Calculated properties

crystal, space group, system, theory, remark, low-frequency dielectric constant, experimental value
HfCdCu₂Se₂Te₂, "Fmm2, #42", -0.5% biaxial strain in the (001) plane, r²SCAN, doubtful, 12.0, -
HfGeO₄, "I4₁/amd, #141", -, r²SCAN, -, 13.6, -
ordered In₀.₄Al₀.₆As, "I4̄m2, #119", on the lattice of Ga2Al3As5, r²SCAN, -, 10.9, -
indium vanadium oxide (InVO₄), "Cmcm, #63", "+1.5% biaxial strain in the (100) plane, other dimensions held", r²SCAN, -, 9.2, -
AgZn2AlS4, I-42m, -, r²SCAN, -, 8.3, -
paratellurite (TeO₂), -, -1.2% uniaxial strain along [100], r²SCAN, -, 21.1, "unstrained TeO2 (paratellurite, P41212): static permittivity 23.44 (single crystal, 300 K)"
Mg3BN3, P63/m, -, r²SCAN, -, 12.0, -
Rb2AsF5, I4mm, -, LDA, -, 6.1, -
LiGe₂H₃O₅, "P1, #1", -, GGA-PBEsol, -, 9.5, -
NaCaP, P-62m, -, GGA-PBEsol, doubtful, 20.7, -
cesium silver magnesium telluride (CsAgMgTe₂), "I4̄m2, #119", +3% uniaxial strain along [100], PBEsol+D3(BJ)-ATM, -, 10.2, -
lanthanum copper tin selenide (La₃CuSnSe₇), "P6₃, #173", "+2.4% biaxial strain in the (0001) plane, other dimensions held", r²SCAN, -, 19.4, -
K4BeP2, R-3m, -, r²SCAN, -, 7.8, -
Zn₂GeSiN₄, "I4̄, #82", -, GGA-PBEsol, -, 10.1, -
CsRbNaAlH6, F-43m, -1% biaxial strain in the (001) plane, r²SCAN, -, 8.1, -
Mg₂Be₂Se₃Te, "R3m, #160", "+2% uniaxial strain along [1-100], other dimensions held", r²SCAN, -, 8.9, -
ordered Mg₀.₅Hg₀.₅S, "R3̄m, #166", +1% biaxial strain in the (0001) plane, GGA-PBEsol, -, 8.6, -
gallium scandium aluminum nitride (Ga₂Sc₂AlN₅), "R3m, #160", -, GGA-PBEsol, -, 49.2, -
GaIn₃TeS₃, "Pm, #6", -, r2SCAN+D3(BJ), -, 19.3, -
magnesium lead selenide (MgPbSe₂), "Pmn2₁, #31", -, GGA-PBEsol, doubtful, 21.5, -
MgBeZn2O4, P3m1, -, r²SCAN, -, 18.9, -
ordered AlP₀.₅As₀.₅, "P3m1, #156", -1.5% uniaxial strain along [0001], GGA-PBEsol, -, 11.0, -
Mg2Cd2TeS3, Cm, -, GGA-PBEsol, doubtful, 8.8, -
magnesium silver gallium telluride (Mg₂AgGaTe₄), "I4̄2m, #121", -, GGA-PBEsol, doubtful, 10.2, -
barium strontium antimonide (BaSr₂Sb₂), "P3̄m1, #164", -, GGA-PBEsol, doubtful, 18.2, -
lanthanum gallium fluoride (LaGaF₆), "Fm3̄m, #225", -, GGA-PBEsol, -, 6.5, -
TaAsO₅, "P4/nmm, #129", -3.6% uniaxial strain along [110], GGA-PBEsol, -, 15.9, -
ordered Zr₀.₇₅Ti₀.₂₅O₂, "P4̄3m, #215", +0.8% biaxial strain in the (001) plane, r²SCAN, -, 29.9, -
ordered Mg₀.₁₂₅Zn₀.₈₇₅O, "P3m1, #156", +3% biaxial strain in the (0001) plane, GGA-PBEsol, doubtful, 10.2, -
KNaLi2Be4Sb4, C2/m, -, GGA-PBEsol, doubtful, 15.7, -
BiSc₂Sb₅S₁₂, "P1, #1", -, r²SCAN, -, 28.2, -
Al₂InP₂As, "Imm2, #44", -, GGA-PBEsol, doubtful, 12.1, -